| crystal | case | method | remark | adsorption-induced vacuum level shift ΔE_vac (relative to the surface without adsorbate) [eV] |
|---|---|---|---|---|
| dried amorphous SiO2 surface with strained, exposed Si and a free OH density of 1.4 nm⁻² | reacted SiPh(OMe)3 (split into C8H11O2Si (on O) and CH3O (on Si)), θ = 0.69 nm⁻² | r2SCAN on r2SCAN+rVV10 geometries | one small patch, and a learned potential made the glass; the surface is metastable, as it has a lower form; other products may be lower | 0.25 |
| hydroxylated (0001) surface of α-Al2O3 with a bridging OH density of 15.3 nm⁻² | adsorbed product of the step O-H* + (O)2HfCl2* → (O)3HfCl* + HCl (earlier: HfCl4 binds at O-H and loses Cl as HCl, then the grafted group loses Cl as HCl to another O-H), θ = 0.73 nm⁻² | r2SCAN on r2SCAN+rVV10 geometries | the product may have lower forms | 1.05 |
| amorphous HfO2 with a surface OH density of 6.7 nm⁻² | intact adsorbed MeSH, θ = 0.84 nm⁻² | r2SCAN on r2SCAN+rVV10 geometries | one small patch, and a learned potential made the glass | -0.11 |
| (0001) surface of β-Si3N4 with NH2 and NH coverages of 6.0 and 6.0 nm⁻² | intact adsorbed GaCl3, θ = 0.67 nm⁻² | r2SCAN on r2SCAN+rVV10 geometries | - | 1.41 |
| (0001)-oriented 4H-SiC with a single OH attached to every outermost silicon atom | reacted F2 (split into F (on Si) and HF (with H from the slab, with no bond to the surface)), θ = 1.02 nm⁻² | r2SCAN on r2SCAN+rVV10 geometries | an idealized termination; other products may be lower | 0.66 |
| amorphous InGaZnO4 with 6.9 OH per nm² | reacted SiCl4 (split into Cl3Si (on O) and Cl (on Ga)), coverage 0.86 per nm² | r2SCAN on r2SCAN+rVV10 geometries | one small patch, and a learned potential made the glass; the surface is metastable, as it has a lower form; other products may be lower | 0.13 |
| clean Si(100)-p(2×2) surface with asymmetric dimers | intact adsorbed GaEt3, θ = 0.85 nm⁻² | r2SCAN on r2SCAN+rVV10 geometries | at best metastable, as a reacted form is lower | -0.24 |
| bare AlN (10-10) substrate | intact adsorbed TiCl4, θ = 1.08 nm⁻² | r2SCAN on r2SCAN+rVV10 geometries | partly dissociated, with a bond stretched by over 18% | 0.62 |